First-principles data

A C atom (in C5H10O2; bonded to 2 O and C, and to C of the surface) of reacted tBuCOOH (turned into C6H13O2 (with CH3 from the slab, on Si)) on CH3-functionalized a-SiO2 with 4.1 Si-CH3 sites per nm² (coverage 0.69 × 10¹⁴ cm⁻²) was studied in r2SCAN on r2SCAN+rVV10 geometries (remark: one small patch, and a learned potential made the glass; other products may be lower), where its ground-state Bader charge of C equals 1.01 e, its Bader charge of C with the core hole (hole charge included) equals -0.03 e and its core-hole-induced increase in the adsorbate's Bader electron count (overestimates CT) equals 0.61.